DFT results

crystal	space group	case	theory	¹⁴N A-tensor eigenvalue of smallest magnitude [MHz]	¹⁴N principal hyperfine coupling constant (middle by magnitude) [MHz]	¹⁴N hyperfine A-tensor eigenvalue with the largest absolute value [MHz]	part of the ¹⁴N hyperfine constant a_iso due to core-electron spin polarization [MHz]
wurtzite AlN	P63mc	Pt on Al's site, charge -2, spin 1/2, about C1 symmetry, nucleus: N with 3 Al at 1.80 to 1.85 Å and 1 Pt at 2.18 Å, 2.18 Å from the atom with the most spin	HSE06	5.70	5.92	20.5	-4.52